formula	space group	system	theory	result
Ni2GeAs2TeO12	P312	-	HSE06	energy of formation -1.19 eV/atom
Lu2GeO5	Pnnm, orthorhombic	(110) facet	r2SCAN	surface energy 0.93 J/m2